## MFM-300(In) (C16H8In2O10)
r2SCAN+rVV10 results
mean atomic volume: 20.7 Å^3/atom